DFT results

[LAK on r²SCAN geometries] amorphous oxide with a metal composition of In:Ga:Zn = 3:1:2, In atom (bonded to 6 O; 3.73 Å from the defect) at an O vacancy holding one H (charge -1; as H on metal; the missing O was bonded to 3 In and 1 Ga; nearest metals In at 2.0 Å, Ga at 2.1 Å, In at 2.2 Å, In at 2.2 Å and Zn at 3.3 Å) (remark: such values missed their lab check, which had only other elements; a learned potential made the glass; it may ionize in a larger cell; metals trap two of the electrons, and in HSE06 such forms are almost never as stable as charge +1): indium-115 quadrupolar coupling C_Q = -406 MHz
[DFT (LDA)] vacancy-compensated Lu-doped Pca2₁ Hf0.5Zr0.5O2, Lu on 6.25% of cation sites and vacancies on 1.56% of O sites, epitaxial constraint: polar phase (001), biaxial strain -2%, orientation of lowest energy for this phase, 1 SQS, Hf15Zr15Lu2O63 (remark: not checked against measurements): energy referenced to the polar Pca21 film = -25.4 meV per formula unit
[RPBE//rev-vdW-DF2] reaction Ni(tmeda)Cl2* → Ni(tmeda)Cl* + Cl* on Al/Ni-terminated NiAl(110) precovered with 21.9 Ni per nm², 1.64 nm² cell, tmeda: tetramethylethylenediamine (remark: may include the slab's own magnetism; may be bound too weakly, as this method favours another spin; further bonds break past the saddle): TS energy vs. gas-phase reactant = -0.72 eV, transition-state energy relative to that on the clean surface, both referenced to the gas phase = -1.01 eV
[r²SCAN+rVV10 on rev-vdW-DF2 geometries] pristine Au(111), ordered monolayer of the alkyne C8H6 (R-C≡CH → RCC* + ½ H2, R = phenyl), 2-molecule cell, 4.58 molecules/nm² (remark: this kind of calculation missed its lab check; such changes were mostly too negative; without the herringbone reconstruction): overlayer-induced change in work function ΔW = -2.00 eV
[r²SCAN+rVV10 with PBEsol's Born charges and ε∞] perovskite-phase SrTiO3 with Ba occupying 2 of the Sr sites and Zr occupying 2 of the Ti sites in 8 formula units, single SQS, unstressed, space group Cc (No. 9), a ≤ b ≤ c (pseudocubic), single-domain, T = 0 K, strain held fixed (remark: this method missed its lab check; the cell is polar, so this may be a frozen ferroelectric's response; omits the quantum motion that keeps real SrTiO3 non-polar): min. principal dielectric constant (static) = 39.9, middle eigenvalue of the static dielectric tensor = 80.3, largest principal zero-frequency dielectric constant = 82.6
[HSE06 on r²SCAN geometries] Se-doped GaAlAs2 (P-4m2, 1.4×10²¹ cm⁻³, 6.25% of As sites substituted), ordered alloy, periodically repeated neutral dopants, lattice constants fixed at the undoped r2SCAN values, no SOC (remark: not checked against measurements): energy of the lowest split conduction-band-edge level in the doped crystal relative to the undoped edge = -0.179 eV, spectral weight carried by the lowest level arising from the conduction-band-edge splitting = 48 %, energy of the second-lowest split conduction-band-edge level in the doped crystal relative to the undoped edge = -0.058 eV, spectral weight of the second-lowest CBM-derived level = 50 %
[HSE06 on r²SCAN geometries] amorphous oxide with a metal composition of In:Ga:Zn = 1:1:2, O atom (bonded to 1 Ga and 3 Zn; 3.55 Å from the defect) at an O vacancy holding one H (charge -1; as H on metal; the missing O was bonded to 1 Ga and 2 Zn; nearest metals Zn at 1.6 Å, Ga at 1.7 Å, Zn at 2.1 Å, Zn at 3.2 Å and Ga at 3.3 Å) (remark: such values missed their lab check; a learned potential made the glass; it may ionize in a larger cell; metals trap two of the electrons, and in HSE06 such forms are almost never as stable as charge +1): ¹⁷O C_Q = 1.93 MHz
[DFT (r2SCAN)] boron diffusing along a symmetric Σ3 (112)[1-10] tilt grain boundary in BCC tungsten (remark: this method missed its lab check): interstitial B migration energy along [1-10] = 2.52 eV, interstitial B migration energy along [11-1] = 2.85 eV
[HSE06 on r²SCAN geometries] amorphous oxide with a metal composition of In:Ga:Zn = 3:1:1, O atom (bonded to 1 In and 2 Ga; 3.55 Å from the defect) at an O vacancy (charge +2; the missing O was bonded to 1 In and 2 Ga; nearest metals Ga at 2.1 Å, Ga at 2.2 Å, In at 2.8 Å, In at 3.4 Å and In at 3.5 Å) (remark: such values missed their lab check; a learned potential made the glass): ¹⁷O C_Q = 5.61 MHz
[PBEsol on HSE06 geometries] monoclinic O2Zr (P21/c), W dopant on a Zr site (W_Zr), charge 0, spin 1, about C1 symmetry, nucleus: Zr with 7 O at 2.05 to 2.28 Å, 3.44 Å from the atom with the most spin (remark: hardly checked against measurements for such a metal; the isotropic part lacks core polarization): ⁹¹Zr anisotropic hyperfine coupling constant b (A∥ = a + 2b) = -0.42 MHz
[rev-vdW-DF2] (0001) facet of hexagonal wurtzite ZnO hydroxylated to 5.6 bridging OH sites per nm², band of the bend of OH bonded to Hf and Zn (the lower in wavenumber of 2 such; one mode per cell) at the reacting site after the step O-H* + HfCl4 → O-HfCl3* + HCl, cell covering 1.1 square nanometres (remark: not checked against measurements; the slab has an unscreened polarization field; the product may have lower forms): absolute IR intensity A per cell (E-field perpendicular to the surface) = 0.8 km/mol
[r²SCAN molecular dynamics] amorphous SiO2 bearing F, in a rearranged configuration, one impact of a neutral 5 eV F atom, normal incidence, impact line 0.56 Å from a F atom 1.4 Å below the top and 0.92 Å from a Si atom 2.3 Å below the top, slab at 0 K (remark: one trajectory, not a mean; a learned potential made the glass): maximum depth d_max of F below the topmost host atom (negative above it) = 1.31 angstrom, r_min(projectile–F) over the trajectory = 1.49 angstrom, r_min(projectile–O) over the trajectory = 2.04 angstrom, r_min(projectile–Si) over the trajectory = 1.51 angstrom, energy of the most energetic O recoil in the target = 0.38 eV, energy of the most energetic Si recoil in the target = 0.82 eV